First-principles data

ωB97M-V/SMD//B3LYP-D4 predicts that the aqueous cleavage of the Ge-H bond of GeH(GeH3)2-H (a cluster model of germanium) by water (helped by NH3) (3 further explicit waters, etchant at 1 mol/L, direct path with no adduct) (remark: this method missed its lab check; the change with temperature is unreliable; ωB97M-V's barriers for Ge and SiGe are far above those from measured etch rates) has a free energy of activation ΔG_act (80 °C, max. rise from reactants or any prior minimum) of 158.8 kJ mol⁻¹ and a log10 of the pseudo-first-order Eyring rate constant per bond in s⁻¹ at 80 °C and 1 mol/L etchant of -10.6.
rev-vdW-DF2//r²SCAN+rVV10 predicts that the reaction Si-H* + RuCp2 → Si-Ru(C5H5)* + CpH (RuCp2 = bis(cyclopentadienyl)ruthenium) on Si(100)-(2×1), with one H on each dimer atom (1.18 nm² cell) (remark: r2SCAN+rVV10 missed its lab check on barriers) has an activation energy Ea referenced to the adsorbed state of 1.72 eV and an ETS relative to the separated reactants of 1.19 eV.
harmonic transition-state theory on rev-vdW-DF2 gives the reaction MoO2Br2* + SiH3* → MoO2Br* + SiH3Br* on Si-terminated tetragonal MoSi2(112) (remark: this method missed its lab check on barriers) a log10 of the forward rate coefficient in s⁻¹ per surface site at 200 °C, for unit coverages of the reactants of 0.8, a log10 of the forward rate coefficient in s⁻¹ per surface site at 300 °C, for unit coverages of the reactants of 2.7 and a log10 of the forward rate coefficient in s⁻¹ per surface site at 400 °C, for unit coverages of the reactants of 4.1.
rev-vdW-DF2 gives CO(ads) → C(ads) + O(ads) on Ru(10-11) (remark: not checked against measurements) a ΔEr (each adsorbed species calculated separately) of -0.78 eV.
CCSD(T)//ωB97X-D3(BJ) gives the gas-phase dissociative ionization e⁻ + ZnCl(NMe2) → Zn(NMe2) + Cl⁺ + 2 e⁻ (remark: not checked against measurements) a thermochemical threshold at 0 K of 17.57 eV.
rev-vdW-DF2 predicts that an ordered monolayer of the silanetriol C11H26O3Si (O-H* + R-Si(OH)3 → O-Si(OH)2R* + H2O, R = undecyl) on (0001) face of beta-Si3N4 covered with 6.0 OH and 6.0 NH per nm² (remark: this kind of calculation missed its lab check; the silanes aren't cross-linked) has a grafting density that minimizes the energy per molecule (candidates 2 and 4) of 2.00 molecules/nm².
PBEsol + Boltzmann transport with a constant mean free path predicts that RhGe (rhodium monogermanide) [Pnma] (r²SCAN geometry, b < a < c setting) (remark: the same calculation in r2SCAN missed its lab check; a component's sign depends on the scattering that is assumed; so anisotropic that a polycrystal's value can lie far from the mean) has a 295 K ordinary Hall coeff. (low field, B along a, − for electrons, + for holes) of 4.46 ×10⁻¹⁰ m³/C, a low-field ordinary Hall constant at 295 K for a field applied along the b direction (positive if hole-like) of -1.95 ×10⁻¹⁰ m³/C, a low-field ordinary Hall coefficient RH at 295 K for B ∥ c of 4.85 ×10⁻¹⁰ m³/C and a direction-averaged ordinary low-field Hall coefficient RH at 295 K (negative for electrons) of 2.45 ×10⁻¹⁰ m³/C.
r²SCAN (VASP) predicts that Ag-site Sb at the (111) ISF in Ag (elemental silver) [Fm-3m] (remark: not checked against measurements) has a segregation energy at the site closest to the fault plane (negative = bound) of -0.054 eV.
r²SCAN+rVV10 gives a single adsorbed Ir atom on Ir(111) surface-alloyed with Pd to 25% of the top layer (remark: the added element's arrangement is assumed) a shortest distance to an Ir atom at the most stable adsorption site of 2.42 angstrom, a had at the global-minimum site (zero at the clean surface's outermost atom) of 1.62 angstrom, a Bader charge q in the most favorable site of -0.10 e and an adatom local spin magnetic moment, magnitude, by Hirshfeld analysis at the energetically most favourable site of 0.71 μB.
DFT-PBEsol predicts that the band of the symmetric stretch of H bonded to two Ga (mixed with the antisymmetric stretch of H bonded to two Ga; one mode per cell) at the reacting site after the step H2(g) → H* + H* (at an adatom and the nearest rest atom (bare Ga and bare Ga)) on clean GaN(0001)-2×2 with Ga adatoms (cell area 1.0 nm²) (remark: not checked against measurements; the product may have lower forms; rough, from few k-points) has an IIR per cell (in-plane, x + y) of 1200 km/mol.
DFT-HSE06 gives near-interfacial interstitial H in a stack of nitrided SiO2 on the polar faces of 4H-SiC (1.5 Å into the amorphous SiO2 from interface 1, the Si face, (0001), of 4H-SiC against nitrided SiO2, bonded to 1 C at charge +2, bonded to 1 C at charge -1) (remark: one site in one model; includes a wider rearrangement of the stack; not converged with the cell's size; this method missed its lab check) an ε(+1/0) − E_VBM, 4H-SiC of 1.57 eV, a (+1/0) level below EC of 4H-SiC of 1.57 eV, an Et − Ev (+1/0), a-SiO2 of 4.11 eV and a trap level (+1/0) below EC of a-SiO2 of 3.36 eV.
r²SCAN+rVV10 gives α-PbO2-phase TiO2 with 1 Er on the Ti sublattice and 1 F on the O sublattice per 8-f.u. supercell (relaxed to zero stress, lowest-energy configuration sampled) (remark: this method missed its lab check; these methods wrongly put other TiO2 phases below rutile; the α-PbO2-type cell's phonons weren't tested) a relative energy (rutile = 0) of -41.9 meV per formula unit.
LAK on r²SCAN geometries predicts that a Ga atom (neighbours O at 1.81, 1.81 and 1.88 Å; nearest metal Zn at 2.54 Å; 3.49 Å from the defect) at an O vacancy holding one H (charge 0; as H on metal; the missing O was bonded to 1 In and 2 Zn; nearest metals Zn at 1.9 Å, In at 2.4 Å, Zn at 2.9 Å, Ga at 3.1 Å and Ga at 3.4 Å) in amorphous InGaZnO4 of low density (5.24 g/cm³) (remark: not checked against measurements; a learned potential made the glass; the structure isn't a minimum in HSE06; the isotropic part lacks core polarization; this form is never the stable one in HSE06) has a ⁶⁹Ga isotropic HFC constant of 851 MHz, a smallest-magnitude principal value of the ⁶⁹Ga hyperfine tensor of 776 MHz, a principal ⁶⁹Ga hyperfine coupling constant of intermediate magnitude of 778 MHz and a ⁶⁹Ga hyperfine tensor eigenvalue of greatest magnitude of 998 MHz.
rev-vdW-DF2 predicts that the dissociation of adsorbed PO into adsorbed O and P on Al/Rh-terminated RhAl(110) (remark: this method missed its lab check) has an activation barrier relative to the adsorbed reactant of 0.57 eV.
ωB97M-V//ωB97X-D3(BJ) predicts that OH elimination from gaseous TaO(OH)⁺ yielding TaO⁺ (remark: not checked against measurements) has a dissociation energy D_0 of 5.42 eV.
HSE06-D3(BJ)//r²SCAN+rVV10 predicts that the reaction Hf(NEtMe)4 → Hf(NEtMe)3* + NEtMe* (dissociative adsorption) on bare α-quartz SiO2(0001), closed by siloxane bridges (1.44 nm² surface cell) (remark: r2SCAN+rVV10 missed its lab check on barriers; may be largely strain) has an Ea (relative to the adsorbed state) of 3.20 eV, an ETS relative to separated reactants of 2.27 eV, an activation energy of the reverse reaction of 0.04 eV and a maximum uphill energy along the reaction pathway, from any state to any later one of 3.20 eV.